First-principles data

Mo (space group Im-3m), W-O pair (W on Mo's site and interstitial O), 108-site supercell, 1.94 Å apart, sharing no host neighbours, O beside 4 Mo / PBEsol on rescaled r2SCAN geometries (remark: not checked against measurements) / Eb (positive if bound): -0.187 eV
hexagonal Ru (ruthenium metal) (space group P63/mmc, no. 194), interstitial-interstitial N–O complex, 96-site supercell, pair separation 3.16 Å, 1 common host neighbor, N coordinated by 6 Ru and O by 4 Ru / PBEsol on rescaled r2SCAN geometries (remark: not checked against measurements) / Eb (positive if bound): -0.163 eV
cubic Rh (rhodium metal) (space group Fm-3m, no. 225), substitutional-interstitial Ti-N pair (Ti on the Rh site), 108-site supercell, pair separation 3.38 Å, 3 common host neighbors, N coordinated by 6 Rh / RPBE on rescaled r2SCAN geometries (remark: not checked against measurements; the interaction reaches far, so further shells and periodic images may matter) / Eb (positive if bound): 0.094 eV
cubic Cu (copper) (space group Fm-3m, no. 225), substitutional Mo-Ti pair (both on Cu sites), supercell size: 108 sites / r2SCAN meta-GGA (remark: this method missed its lab check on indium's pairs in Cu and Ag; the interaction reaches far, so further shells and periodic images may matter) / maximum binding energy among the configurations examined (attraction positive): 0.472 eV
orthorhombic NiSi (nickel monosilicide) (space group Pnma, no. 62), off-center C_Ni paired with off-center N_Ni, MnP-type, 96-site supercell, C–N distance 5.17 Å, lattice-site separation 4.08 Å, no common host neighbors, C coordinated by 4 Si and 1 Ni, N by 3 Si and 1 Ni / RPBE on rescaled r2SCAN geometries (remark: not checked against measurements; may include binding to the vacancies beside the guests; the interaction reaches far, so further shells and periodic images may matter) / Eb (positive if bound): 0.144 eV
cubic Al (aluminum) (space group Fm-3m, no. 225), substitutional-interstitial Cu-B pair (Cu on the Al site), supercell: 108 sites, separation: 2.11 Å, shared host neighbors: none, Al neighbors of B: 5 / RPBE on rescaled r2SCAN geometries (remark: not checked against measurements; may not be converged with the k-mesh) / Eb (positive if bound): -0.035 eV